We ran ωB97M-V//ωB97X-D3(BJ) on the exchange reaction ScBr3(g) + AlH(CH3)2(g) → ScHBr2(g) + Al(CH3)2Br(g) (remark: not checked against measurements) and found that its reaction enthalpy ΔH_r (298 K) is 43.4 kJ/mol, its ΔG_rxn (100 °C, 1 bar) is 37.6 kJ/mol, its ΔG_rxn (200 °C, 1 bar) is 35.3 kJ/mol, its ΔG_rxn (300 °C, 1 bar) is 33.0 kJ/mol and its ΔG_rxn (400 °C, 1 bar) is 30.5 kJ/mol. We ran PW6B95-D3(BJ)//ωB97X-D3(BJ) on the gas-phase protolysis MoCp(CO)2(NO) + N2H4 → Mo(NH2NH)(CO)2(NO) + CpH (remark: the same calculation in ωB97M-V missed its lab check on transition metals' reaction enthalpies) and found that its reaction enthalpy ΔH_r (298 K) is 134.1 kJ/mol. When the gas-phase reaction GeCl3(NiPr2) → GeCl3(NHiPr) + propene is calculated with r²SCAN-D4//PBE0-D3(BJ) (remark: not checked against measurements), the ΔrH(298 K) is 62.7 kJ/mol. When the gas-phase reaction Hf(CH3O)3Cp + SiH(NH2)3 → HfH(CH3O)3 + Si(NH2)3(cyclo[CHCHCHCHCH]) (second reactant: a molecular model of a hydride on nitride; surface modeled: silicon nitride) is calculated with ωB97M-V//ωB97X-D3(BJ) (remark: not checked against measurements), the reaction enthalpy ΔH_r (298 K) is 140.7 kJ/mol, the ΔG_rxn (100 °C, 1 bar) is 134.8 kJ/mol, the ΔG_rxn (200 °C, 1 bar) is 133.2 kJ/mol, the ΔG_rxn (300 °C, 1 bar) is 131.5 kJ/mol and the ΔG_rxn (400 °C, 1 bar) is 129.8 kJ/mol. We ran r²SCAN-D4//ωB97X-D3(BJ) on the gas-phase ligand exchange Ti(N(CH3)2)4 + Si2H6 → TiH(N(CH3)2)3 + CH3N(CH3)SiH2SiH3 (remark: not checked against measurements) and found that its reaction enthalpy ΔH_r (298 K) is 63.1 kJ/mol. We ran ωB97M(2)//PBE0-D3(BJ) on the gas-phase reaction SiH3(NiPr2) → SiH(NiPr2) + H2 and found that its ΔrH(298 K) is 145.1 kJ/mol. We ran PBE0-D3(BJ) on the gas-phase reaction SeCl2 + NH3 → SeCl(NH2) + HCl (remark: not checked against measurements) and found that its ΔrH(298 K) is 2.2 kJ/mol and its ΔS_rxn at 298 K and 1 bar is -5 J/(mol K). When the gas-phase reaction HiPr-amd → CH3CH(CH3)NHC(CH3)NH + CH3CHCH2 (HiPr-amd: N,N'-diisopropylacetamidine) is calculated with CCSD(T)//PBE0-D3(BJ) (remark: not checked against measurements), the heat of reaction, ΔH, at 298 K is 72.4 kJ/mol. When gas-phase protolytic ligand exchange between WCl6 and (CH3)2NNH2 forming W(CH3N(CH3)NH)Cl5 and HCl is calculated with r²SCAN-D4//ωB97X-D3(BJ) (remark: the same calculation in ωB97M-V missed its lab check on transition metals' reaction enthalpies), the reaction enthalpy ΔH_r (298 K) is -46.8 kJ/mol. We ran r²SCAN-D4//ωB97X-D3(BJ) on the addition reaction MoO2Br2 + SiH2Cl2 → MoO(SiH2ClO)Br2Cl in the gas phase (remark: not checked against measurements) and found that its reaction enthalpy ΔH_r (298 K) is -24.1 kJ/mol. We ran ωB97M(2)//PBE0-D3(BJ) on the gas-phase reaction Hf(NMe2)3(NEtMe) → Hf(NHMe)(NMe2)3 + C2H4 (remark: not checked against measurements) and found that its ΔrH(298 K) is 90.5 kJ/mol. We ran RPBE//PBE0-D3(BJ) on the gas-phase reaction SiCl3CH3 → SiCl2CH3 + Cl (remark: not checked against measurements) and found that its heat of reaction, ΔH, at 298 K is 420.6 kJ/mol. When the gas-phase reaction N2O → N2 + O is calculated with rev-vdW-DF2//PBE0-D3(BJ) (remark: not checked against measurements), the heat of reaction, ΔH, at 298 K is 258.8 kJ/mol. We ran ωB97M-V//PBE0-D3(BJ) on the gas-phase reaction SiH2(NHtBu)2 + H2O → SiH(NHtBu)2(OH) + H2 and found that its ΔrH(298 K) is -101.3 kJ/mol, its Gibbs free energy of reaction at 298 K and 1 bar is -92 kJ/mol, its Gibbs free energy of reaction at 500 K and 1 bar is -87 kJ/mol and its Gibbs free energy of reaction at 700 K and 1 bar is -82 kJ/mol. When the gas-phase reaction TeHI → Te + HI is calculated with r²SCAN-D4//PBE0-D3(BJ) (remark: not checked against measurements; spin-orbit coupling is treated only roughly), the ΔrH(298 K) is 140.7 kJ/mol. We ran CCSD(T)//PBE0-D3(BJ) on the gas-phase reaction Al(CH3CH(CH2)CH3)2(MeCp) → AlH(CH3CH(CH2)CH3)(MeCp) + CH3C(CH2)CH3 (remark: the same calculation in ωB97M-V missed its lab check) and found that its heat of reaction, ΔH, at 298 K is 99.7 kJ/mol. When the gas-phase reaction Ru(tBu-amd)2(CO)2 + NH3 → Ru(NH2)(tBu-amd)(CO)2 + HtBu-amd (tBu-amd: N,N'-di-tert-butylacetamidinato) is calculated with PBE0-D3(BJ) (remark: not checked against measurements), the ΔrH(298 K) is 112.4 kJ/mol and the ΔS_rxn at 298 K and 1 bar is 85 J/(mol K). We ran RPBE//PBE0-D3(BJ) on the gas-phase reaction cyclo[CH(SiCl3)CHCHCHCH] → Cp + SiCl3 (remark: not checked against measurements) and found that its heat of reaction, ΔH, at 298 K is 242.2 kJ/mol. We ran rev-vdW-DF2//PBE0-D3(BJ) on the gas-phase reaction Al(CH3CH(CH2)CH3)2F → Al(CH3CH(CH2)CH3)F + CH3CH(CH2)CH3 (remark: not checked against measurements) and found that its heat of reaction, ΔH, at 298 K is 303.1 kJ/mol. We ran ωB97M-V//ωB97X-D3(BJ) on the gas-phase silylation reaction SiH2I2 + SiH4 → SiH3SiHI2 + H2 (remark: not checked against measurements) and found that its reaction enthalpy ΔH_r (298 K) is 9.3 kJ/mol, its ΔG_rxn (100 °C, 1 bar) is 14.0 kJ/mol, its ΔG_rxn (200 °C, 1 bar) is 15.1 kJ/mol, its ΔG_rxn (300 °C, 1 bar) is 16.0 kJ/mol and its ΔG_rxn (400 °C, 1 bar) is 16.6 kJ/mol. When the gas-phase reaction SiMe3Cl + NH3 → SiMe3(NH2) + HCl is calculated with ωB97M(2)//PBE0-D3(BJ), the ΔrH(298 K) is 56.4 kJ/mol. We ran PBE0-D3(BJ)//ωB97X-D3(BJ) on the gas-phase reaction Hf(CH3CH2NCH3)4 + SiH3OH → Hf(CH3CH2NCH3)3(OSiH3) + CH3CH2NHCH3 (second reactant: a molecular model of a lone silanol, in its smallest model; surface modeled: silica) (remark: not checked against measurements) and found that its reaction enthalpy ΔH_r (298 K) is -102.1 kJ/mol. When the gas-phase reaction SiH3(OSiMe3) → SiH2 + SiMe3(OH) is calculated with CCSD(T)//PBE0-D3(BJ) (remark: not checked against measurements), the ΔrH(298 K) is 331.1 kJ/mol. When the gas-phase reaction Ti(N(CH3)2)4 + cyclo[NHSiH2NHSiH2] → Ti(cyclo[NSiH2NHSiH2])(N(CH3)2)3 + HN(CH3)2 (second reactant: a molecular model of a silazane ring of two Si; surface modeled: silicon nitride) is calculated with ωB97M-V//ωB97X-D3(BJ) (remark: not checked against measurements; a structure keeps a stray imaginary mode), the reaction enthalpy ΔH_r (298 K) is -26.7 kJ/mol, the ΔG_rxn (100 °C, 1 bar) is -27.9 kJ/mol, the ΔG_rxn (200 °C, 1 bar) is -27.8 kJ/mol, the ΔG_rxn (300 °C, 1 bar) is -27.7 kJ/mol and the ΔG_rxn (400 °C, 1 bar) is -27.5 kJ/mol. We ran PBE0-D3(BJ) on the gas-phase reaction Sc(OMe)3 + NH3 → Sc(NH2)(OMe)2 + MeOH (remark: not checked against measurements) and found that its ΔrH(298 K) is 72.3 kJ/mol and its ΔS_rxn at 298 K and 1 bar is 13 J/(mol K). When the gas-phase reaction Ru(acac)3 → Ru(acac)2(CH3) + CH3C(O)CHCO (acac: acetylacetonate) is calculated with rev-vdW-DF2//PBE0-D3(BJ) (remark: not checked against measurements), the heat of reaction, ΔH, at 298 K is 227.5 kJ/mol. When the gas-phase reaction TiCl3(NHiPr) → TiHCl3 + HN=CMe2 is calculated with ωB97M-V//PBE0-D3(BJ) (remark: not checked against measurements), the ΔrH(298 K) is 204.3 kJ/mol, the Gibbs free energy of reaction at 298 K and 1 bar is 152 kJ/mol, the Gibbs free energy of reaction at 500 K and 1 bar is 114 kJ/mol and the Gibbs free energy of reaction at 700 K and 1 bar is 76 kJ/mol. We ran CCSD(T)//PBE0-D3(BJ) on the gas-phase reaction SiHMe3 + H2O → SiHMe2(OH) + CH4 and found that its ΔrH(298 K) is -100.0 kJ/mol. We ran ωB97M(2)//PBE0-D3(BJ) on the gas-phase reaction GeCl3(NHMe) → GeHCl3 + HN=CH2 (remark: not checked against measurements) and found that its ΔrH(298 K) is 131.9 kJ/mol. We ran ωB97M(2)//PBE0-D3(BJ) on the gas-phase reaction Ni(hfac)2 + H2O → Ni(OH)(hfac) + Hhfac (hfac: hexafluoroacetylacetonato) (remark: not checked against measurements; a ground state's spin is unsure) and found that its ΔrH(298 K) is 118.6 kJ/mol. When the gas-phase reaction SiMe3Cl + NH3 → SiMe2Cl(NH2) + CH4 is calculated with r²SCAN-D4//PBE0-D3(BJ), the ΔrH(298 K) is -64.1 kJ/mol. When the exchange reaction SiHCl3(g) + BCl3(g) → SiCl4(g) + BHCl2(g) is calculated with r²SCAN-D4//ωB97X-D3(BJ) (remark: not checked against measurements), the reaction enthalpy ΔH_r (298 K) is -11.8 kJ/mol.